We ran RPBE//rev-vdW-DF2 on the reaction Rh(cod)(Cp)* → Rh(Cp)* + cod* on Rh(211) precovered with 7.3 CO per nm² (1.78 nm² cell, cod: 1,5-cyclooctadiene) (remark: an adsorbate's ring lies on the surface, and has nearly left its metal; the barrier may be far too high, as the path may not begin at the reactant's lowest pose; DFT didn't follow the whole path; the reactant is unbound in this method, so this means little) and found that its activation barrier relative to the adsorbed reactant is 1.65 eV.

We ran r²SCAN+rVV10//rev-vdW-DF2 on CH3CH2OH(ads) → CH3CHOH(ads) + H(ads) on Ru(0001) with 1.3 nm⁻² of preadsorbed 2,3-dimethylbutadiene (1.59 nm² cell, dmbd: 2,3-dimethylbutadiene) (remark: the same calculation in rev-vdW-DF2 missed its lab check on clean surfaces' barriers) and found that its activation barrier relative to the adsorbed reactant is 0.77 eV and its ETS − E(separately adsorbed products) is 1.00 eV.

We ran rev-vdW-DF2 on the reaction Ir(C2H4)2(acac)* → Ir(CH3C(O)CC(CH3)O)(C2H4)2* + H* on Ir(111) precovered with 15.5 Zn per nm² (1.61 nm² cell, acac: acetylacetonate) (remark: this method missed its lab check on clean surfaces' barriers; the barrier may be far too high, as the path may not begin at the reactant's lowest pose) and found that its activation barrier relative to the adsorbed reactant is 1.54 eV and its saddle-point energy with respect to the gaseous reactant is 0.71 eV.

When the reaction MoH2Cp2* → MoH2(cyclo[CCHCHCHCH])(Cp)* + H* on Mo(110) precovered with 11.4 H per nm² (surface cell area 1.75 nm²) is calculated with optB88-vdW//rev-vdW-DF2 (remark: the same calculation in rev-vdW-DF2 missed its lab check on clean surfaces' barriers; an adsorbate's ring lies on the surface, and has nearly left its metal; an adsorbed state may be short-lived; the barrier may be far too high, as the path may not begin at the reactant's lowest pose), the activation barrier relative to the adsorbed reactant is 1.15 eV.

When the reaction AlH3(N(CH3)3)* → AlH3* + N(CH3)3* on Al-terminated θ-CuAl2(001) precovered with 1.1 iPr-amd per nm² (1.83 nm² cell, iPr-amd: N,N'-diisopropylacetamidinate) is calculated with r²SCAN+rVV10//rev-vdW-DF2 (remark: the same calculation in rev-vdW-DF2 missed its lab check on clean surfaces' barriers), the activation barrier relative to the adsorbed reactant is 0.79 eV and the saddle-point energy with respect to the gaseous reactant is -0.85 eV.

When AlI3(ads) → AlI2(ads) + I(ads) on Al/Cu-terminated η2-CuAl(001) in the b < c < a axis setting is calculated with optB88-vdW//rev-vdW-DF2 (remark: the same calculation in rev-vdW-DF2 missed its lab check), the activation barrier relative to the adsorbed reactant is 0.13 eV and the saddle-point energy with respect to the gaseous reactant is -2.47 eV.

We ran rev-vdW-DF2 on the splitting of surface-bound SiF3 into surface-bound SiF2 and one fluorine adatom on the molybdenum/silicon-terminated (110) face of tetragonal MoSi2 (remark: this method missed its lab check) and found that its activation barrier relative to the adsorbed reactant is 0.70 eV.

When the reaction Ru(acac)3* → Ru(acac)2* + acac* on Al-terminated RuAl(100) precovered with 14.9 Al per nm² (1.61 nm² cell, acac: acetylacetonate) is calculated with r²SCAN+rVV10//rev-vdW-DF2 (remark: the same calculation in rev-vdW-DF2 missed its lab check on clean surfaces' barriers; the layer is metastable), the activation barrier relative to the adsorbed reactant is 0.36 eV and the saddle-point energy with respect to the gaseous reactant is -3.72 eV.

We ran r²SCAN+rVV10//rev-vdW-DF2 on CH2NH* → CH2* + NH* on Co/Si-terminated CoSi2(110) (remark: the same calculation in rev-vdW-DF2 missed its lab check) and found that its activation barrier relative to the adsorbed reactant is 0.78 eV and its saddle-point energy with respect to the gaseous reactant is -1.38 eV.

We ran RPBE//rev-vdW-DF2 on the reaction Ti(N(CH3)2)2Cl2* → Ti(CH3NCH2)(N(CH3)2)Cl2* + H* on Si-terminated C54-TiSi2(111) precovered with 5.1 I per nm² (surface cell area 1.36 nm²) (remark: the reactant is unbound in this method, so this means little) and found that its activation barrier relative to the adsorbed reactant is 1.17 eV.

When the reaction [CH3][N]1[SiH]2[N]([CH3])[C]12[CH3]* → cyclo[C(CH3)N(CH3)SiHN(CH3)]* on Ni/Si-terminated NiSi(010) (axes b < a < c) is calculated with rev-vdW-DF2 (remark: this method missed its lab check; a pose with a barely broken bond is lower; it probably has a faster way to split; an earlier saddle may be higher; further bonds break past the saddle; the top lies below the separated reactants or products), the activation barrier relative to the adsorbed reactant is -0.02 eV.

When the reaction AlH3(N(CH3)3)* → AlH2(N(CH3)3)* + H* on Al/Ir-terminated IrAl(110) precovered with 15.6 Ir per nm² (surface cell area 1.02 nm²) is calculated with rev-vdW-DF2 (remark: this method missed its lab check on clean surfaces' barriers; a bond is so stretched that an adsorbate may be little more than its pieces; an adsorbed state may be short-lived; it may split as it lands), the activation barrier relative to the adsorbed reactant is 0.10 eV.

We ran r²SCAN+rVV10//rev-vdW-DF2 on the reaction Hf(N(CH3)2)4(NH2)* → Hf(N(CH3)2)3(NH2)* + N(CH3)2* on Hf/N-terminated HfN(100) (remark: the same calculation in rev-vdW-DF2 missed its lab check) and found that its activation barrier relative to the adsorbed reactant is 0.73 eV.

We ran RPBE//rev-vdW-DF2 on CH3C(CH2)NCHCHNC(CH3)CH3(ads) → CH3C(CH3)NCHCHN(ads) + CH3CCH2(ads) on NiAl(100) with Al termination (remark: the barrier may be too low, as DFT didn't follow the whole path) and found that its activation barrier relative to the adsorbed reactant is 0.72 eV.

We ran optB88-vdW//rev-vdW-DF2 on the reaction Co(tmeda)Cl2* → Co(CH3N(CH2)CH2CH2N(CH3)CH3)Cl2* + H* on Co/Si-terminated CoSi(100) precovered with 10.2 H per nm² (1.56 nm² cell, tmeda: tetramethylethylenediamine) (remark: the same calculation in rev-vdW-DF2 missed its lab check on clean surfaces' barriers) and found that its activation barrier relative to the adsorbed reactant is 1.85 eV and its saddle-point energy with respect to the gaseous reactant is 0.49 eV.

We ran RPBE//rev-vdW-DF2 on SiFCH3* → SiCH3* + F* on Si-terminated ZrSi2(021) (c < a < b) (remark: the barrier may be too low, as DFT didn't follow the whole path) and found that its activation barrier relative to the adsorbed reactant is 0.60 eV.